Simulation summary

- InGaZnO₄ (amorphous, quench rate = 3 K/ps), O atom (neighbours Ga at 1.86 Å (which has 4 O), Ga at 1.99 Å (5 O), In at 2.23 Å (5 O), In at 2.28 Å (5 O); 2.23 Å from the defect) at an O vacancy holding one H (charge -1; as H on metal; the missing O was bonded to 3 In; nearest metals In at 1.6 Å, In at 2.1 Å, In at 2.2 Å, Ga at 2.9 Å and Ga at 3.5 Å): DFT (r2SCAN) (remark: such values missed their lab check; a learned potential made the glass; metals trap two of the electrons, and in HSE06 such forms are almost never as stable as charge +1) quadrupole coupling C_Q of ¹⁷O -3.08 MHz, field-gradient asymmetry η 0.64